DFT results

LDA gives the ZrNi2In5(100) surface (I4/mmm) (6.5 Å thick layer) (remark: doubtful: it includes the strain energy of another functional's geometry) a surface energy of 1.38 J/m2.
r²SCAN predicts that the Ru5Ni3(11-20) surface (P-6m2) (6.6 Å thick layer) has a surface energy of 3.04 J/m2.
GGA-PBEsol predicts that the NpS2(001) surface (P4/nmm) (14.9 Å thick layer) has a surface energy of 0.61 J/m2.
GGA-PBEsol predicts that the (10-11) surface of Ru2Pt3 (R-3m) (9.4 Å film) has a surface energy of 2.65 J/m2.
r2SCAN+rVV10 gives the (101) surface of Cr8Rh (I4/mmm) (8.1 Å film) a surface energy of 3.70 J/m2.
GGA-PBEsol gives the BaAgInP2(110) surface (C2/m) (8.1 Å thick layer) a surface energy of 0.60 J/m2.
HSE12s+SOC gives the (001) surface of LaRhSi (P213) (6.3 Å film) (remark: doubtful: it includes the strain energy of another functional's geometry) a surface energy of 1.39 J/m2.
GGA-PBEsol gives the FeSeO(010) surface (P2_1/c) (5.2 Å thick layer) a surface energy of 0.78 J/m2.
HSE12 gives the YScCu2Ga2(11-20) surface (P-3m1) (4.2 Å thick layer) (remark: doubtful: it includes the strain energy of another functional's geometry) a surface energy of 1.53 J/m2.
r2SCAN+D3(BJ)-ATM gives the Zr2RuZn(110) surface (P4/mmm) (11.5 Å thick layer) a surface energy of 1.99 J/m2.
BLYP gives the ZrCrAlC(11-20) surface (P-6m2) (4.6 Å thick layer) (remark: doubtful: it includes the strain energy of another functional's geometry) a surface energy of 1.46 J/m2.
r2SCAN+rVV10 predicts that the (010) surface of Hf2NbVN4 (Cm) (4.7 Å film) has a surface energy of 3.08 J/m2.